Calculated properties

amorphous indium-gallium oxide (1:5 In:Ga), Ga atom (bonded to 5 O at 1.89 to 2.01 Å), pristine structure from quench run 3; r2SCAN with semicore states (remark: such values missed their lab check; a learned potential made the glass); gallium-71 quadrupolar coupling C_Q: 19.5 MHz